Simulation summary

LAK with a full core hole on r2SCAN geometries predicts that an O atom (neighbours In at 2.07 Å (which has 5 O), Zn at 2.13 Å (5 O), In at 2.22 Å (5 O), In at 2.27 Å (5 O)) in low-density a-InGaZnO₄ (ρ = 4.75 g/cm³) (defect-free, quenched sample 1, 1 eV broadening, energy scale calibrated to ZnO's measured peak) (remark: such values missed their lab check; a learned potential made the glass) has an onset of the O K-edge absorption (where the cross-section reaches 0.25 Mb) of 531.02 eV, a centroid of the O K-edge absorption (over 528 to 548 eV) of 538.22 eV, a peak energy of the O K-edge absorption (1st of 4 peaks) of 532.6 eV, a peak energy of the O K-edge absorption (2nd of 4 peaks) of 538.0 eV, a peak energy of the O K-edge absorption (3rd of 4 peaks) of 542.8 eV and a peak energy of the O K-edge absorption (4th of 4 peaks) of 545.5 eV.